Calculated properties

Q: What does DFT-r2SCAN give for Mg$_5$NbO$_6$ (C2/m) (remark: doubtful: a missing or small moment may come from starting with too little spin, or none)?
A: The bulk modulus is 174 GPa.

Task: estimate the optPBE-vdW result for Cd$_2$InSbO$_6$ (R3).
Answer: bulk modulus 138 GPa

Q: What does DFT-r2SCAN give for Sr$_2$NiO$_3$F (P4/nmm)?
A: The bulk modulus is 113 GPa.

Task: estimate the MACE-MPA-0 (machine-learned potential) result for ordered Sr$_{0.5}$Ca$_{0.5}$S$_2$ (C2/m).
Answer: bulk modulus 40 GPa

Task: estimate the DFT-PBEsol result for ScAg$_2$InS$_4$ (P2/m).
Answer: bulk modulus 50 GPa

Q: What does DFT-r2SCAN give for Mg2ScN (R-3m)?
A: The bulk modulus is 63 GPa.

Task: estimate the DFT-r2SCAN result for KLaI$_4$ (P4/mmm).
Answer: bulk modulus 20 GPa

Q: What does PET-OMat-S (machine-learned potential) give for TaCr2CN2 (P3m1)?
A: The bulk modulus is 319 GPa.